Task: estimate the a learned potential (on structures that it relaxed and DFT didn't) result for Lu2TiO5 (Pnma, #62) (ion: O, by: vacancy, directions: 1).
Answer: activation energy for oxygen migration by the vacancy mechanism along the most favourable path, from a machine-learned interatomic potential 0.31 eV

Q: What does a learned potential (on structures that it relaxed and DFT didn't) give for Zr5Ge3O16 (I-4, #82) (ion: O, by: vacancy, directions: 1)?
A: The activation energy for oxygen migration by the vacancy mechanism along the most favourable path, from a machine-learned interatomic potential is 1.94 eV.

Q: What does a learned potential (on structures that it relaxed and DFT didn't) give for LaLuTiO5 (Pnma, #62) (ion: O, by: vacancy, directions: 1)?
A: The activation energy for oxygen migration by the vacancy mechanism along the most favourable path, from a machine-learned interatomic potential is 0.26 eV.

Q: What does a learned potential (on structures that it relaxed and DFT didn't) give for monoclinic GaAlO3 (ion: O, by: vacancy, directions: 1)?
A: The activation energy for oxygen migration by the vacancy mechanism along the most favourable path, from a machine-learned interatomic potential is 1.48 eV.

Q: What does a learned potential (on structures that it relaxed and DFT didn't) give for CaScTiO4F (Pnma) (ion: O, by: vacancy, directions: 1) (remark: here with no correction for the supercell's size)?
A: The activation energy for oxygen migration by the vacancy mechanism along the most favourable path, from a machine-learned interatomic potential is 0.52 eV.

Q: What does a learned potential (on structures that it relaxed and DFT didn't) give for delafossite YCuO2 (R-3m) (ion: O, by: vacancy, directions: 1)?
A: The activation energy for oxygen migration by the vacancy mechanism along the most favourable path, from a machine-learned interatomic potential is 0.65 eV.

Task: estimate the a learned potential (on structures that it relaxed and DFT didn't) result for SrCo2O4 (Pmmn, #59) (ion: O, by: vacancy, directions: 1).
Answer: activation energy for oxygen migration by the vacancy mechanism along the most favourable path, from a machine-learned interatomic potential 1.76 eV

Task: estimate the a learned potential (on structures that it relaxed and DFT didn't) result for La2MgO4 (P4/nmm) (ion: O, by: vacancy, directions: 1).
Answer: activation energy for oxygen migration by the vacancy mechanism along the most favourable path, from a machine-learned interatomic potential 0.67 eV